Calculated properties

amorphous Ga-Zn oxide (Ga:Zn = 5:1), metal atom (of those within 4 Å) whose 1s level changes most at an O vacancy (charge +2)
functional: r2SCAN ΔSCF
remark: not checked against measurements; a learned potential made the glass; some sites include a lasting rearrangement of the glass
Ga 2p XPS BE shift variability between sites where the probed atom is Ga (1 SD, n = 7): 0.47 eV

amorphous phase of In-Ga-Zn-O with 1:3:6 cation stoichiometry, nearest metal to an H on metal at an O vacancy holding one H (charge +1)
functional: HSE06 ΔSCF on r2SCAN geometries
remark: not checked against measurements; a learned potential made the glass; some sites include a lasting rearrangement of the glass
Ga 2p XPS BE shift variability between sites where the probed atom is Ga (1 SD, n = 8): 0.28 eV

low-density non-crystalline InGaZnO4 (mass density 5.53 g/cm³), metal atom (of those within 4 Å) whose 1s level changes most at an O vacancy (charge +2)
functional: r2SCAN ΔSCF
remark: not checked against measurements; a learned potential made the glass; some sites include a lasting rearrangement of the glass
Ga 2p XPS BE shift variability between sites where the probed atom is Ga (1 SD, n = 10): 0.34 eV
In 3d XPS BE shift variability between sites where the probed atom is In (1 SD, n = 14): 0.27 eV
Zn 2p XPS BE shift variability between sites where the probed atom is Zn (1 SD, n = 8): 0.21 eV

amorphous phase of In-Ga-Zn-O with 2:3:1 cation stoichiometry, nearest metal to an H on metal at an O vacancy holding one H (charge -1; with two electrons trapped on metals)
functional: LAK ΔSCF on r2SCAN geometries
remark: not checked against measurements; a learned potential made the glass; most sites may ionize in a larger cell; some sites include a lasting rearrangement of the glass; most sites are probably less stable than at charge +1
Ga 2p XPS BE shift variability between sites where the probed atom is Ga (1 SD, n = 6): 0.24 eV

amorphous indium-gallium oxide (1:5 In:Ga), nearest metal to an H on metal at interstitial H (charge -1)
functional: LAK ΔSCF on r2SCAN geometries
remark: not checked against measurements; a learned potential made the glass; some sites include a lasting rearrangement of the glass; most sites probably have a lower form
Ga 2p XPS BE shift variability between sites where the probed atom is Ga (1 SD, n = 8): 0.11 eV

amorphous phase of In-Ga-Zn-O with 2:1:1 cation stoichiometry, metal with a share of the trapped electrons at interstitial H (charge -1; with two electrons trapped on metals)
functional: HSE06 ΔSCF on r2SCAN geometries
remark: not checked against measurements; a learned potential made the glass; some sites may ionize in a larger cell; some sites aren't minima in HSE06; most sites include a lasting rearrangement of the glass; most sites are probably less stable than at charge +1
Ga 2p XPS BE shift variability between sites where the probed atom is Ga (1 SD, n = 5): 0.29 eV

amorphous phase of In-Ga-Zn-O with 2:2:1 cation stoichiometry, metal with a share of the trapped electrons at interstitial H (charge -1; with two electrons trapped on metals)
functional: LAK ΔSCF on r2SCAN geometries
remark: not checked against measurements; a learned potential made the glass; some sites may ionize in a larger cell; some sites aren't minima in HSE06; some sites include a lasting rearrangement of the glass; most sites are probably less stable than at charge +1
Ga 2p XPS BE shift variability between sites where the probed atom is Ga (1 SD, n = 10): 0.13 eV
In 3d XPS BE shift variability between sites where the probed atom is In (1 SD, n = 39): 0.25 eV
Zn 2p XPS BE shift variability between sites where the probed atom is Zn (1 SD, n = 6): 0.07 eV

amorphous gallium-zinc oxide (2:1 Ga:Zn), nearest metal to an H on metal at interstitial H (charge -1)
functional: HSE06 ΔSCF on r2SCAN geometries
remark: not checked against measurements; a learned potential made the glass; most sites include a lasting rearrangement of the glass; most sites probably have a lower form
Ga 2p XPS BE shift variability between sites where the probed atom is Ga (1 SD, n = 4): 0.33 eV

amorphous indium-gallium oxide (3:1 In:Ga), nearest metal to an H on metal at an O vacancy holding one H (charge +1)
functional: HSE06 ΔSCF on r2SCAN geometries
remark: not checked against measurements; a learned potential made the glass
Ga 2p XPS BE shift variability between sites where the probed atom is Ga (1 SD, n = 7): 0.20 eV

amorphous phase of In-Ga-Zn-O with 1:3:2 cation stoichiometry, metal with a share of the trapped electrons at interstitial H (charge -1; with two electrons trapped on metals)
functional: HSE06 ΔSCF on r2SCAN geometries
remark: not checked against measurements; a learned potential made the glass; some sites include a lasting rearrangement of the glass; most sites are probably less stable than at charge +1
Ga 2p XPS BE shift variability between sites where the probed atom is Ga (1 SD, n = 15): 0.30 eV
Zn 2p XPS BE shift variability between sites where the probed atom is Zn (1 SD, n = 4): 0.28 eV

amorphous phase of In-Ga-Zn-O with 1:1:2 cation stoichiometry, metal atom (of those within 4 Å) whose 1s level changes most at an O vacancy (charge +2)
functional: HSE06 ΔSCF on r2SCAN geometries
remark: not checked against measurements; a learned potential made the glass; some sites aren't minima in HSE06; most sites include a lasting rearrangement of the glass
Ga 2p XPS BE shift variability between sites where the probed atom is Ga (1 SD, n = 4): 0.39 eV